Calculated properties

Formula  Space group  Case  Functional  Shortest O-Ir interatomic distance [Å]  O off-site displacement [Å]
Ir  #225  F_Ir–O_Ir defect pair, with both F and O off-center,, 108-site cell, pair separation 4.32 Å (lattice sites 4.72 Å apart), no host neighbours in common, CN(F–Ir) = 3, CN(O–Ir) = 3  r2SCAN  2.00  1.16